Simulation summary

the CoAl(110)/wz-AlN(0001)/CoAl(110) stack in short circuit (8 cation planes thick, CsCl-type CoAl strained to fit the film, abrupt single-domain model, at the interface that the polarization points away from) was studied in r2SCAN+rVV10 (remark: not checked against measurements), where its Al(film)–Co(electrode) contacts per unit interface area equals 7.2 per nm², its shortest distance from a film aluminum atom to an electrode cobalt atom equals 2.58 Å, its average Al(film)–Co(electrode) bond length equals 2.66 Å, its interfacial density of contacts between film Al and electrode Al atoms equals 9.6 per nm², its closest-contact distance d_min from film-side Al to electrode-side Al equals 2.73 Å and its avg. film-to-electrode Al–Al contact length equals 2.78 Å.